Within HSE06, monoclinic InF2 (111) (C2/c, no. 15) (terminated by F over F, from the bulk band edges) is found to have an E_vac − E_CBM of 3.6 eV.

Within r²SCAN with HSE06 band edges, a Mn self-interstitial in monoclinic silver(I) permanganate (AgMnO4) (P21/c, no. 14) is found to have an unpaired electron count at charge 0 of 5.

Within r²SCAN with HSE06 band edges, a Ge-on-Zn antisite in kesterite CZGeS (I-4, no. 82) (at the allowed chemical potentials that minimize its formation energy) (remark: further charges may be stable) is found to have a ΔHf (EF = E_VBM + Eg/2) of 1.34 eV.

A substitutionally disordered alloy of CuIn0.1Sc0.9O2 (R-3m, no. 166) was studied in r2SCAN, where its alloy formation energy relative to the end members equals 5.4 meV atom⁻¹, its interaction parameter Ω equals 0.241 eV per shared site, its D_calc equals 4.78 g/cm^3 and its excess volume relative to Vegard's law equals 0.1 %.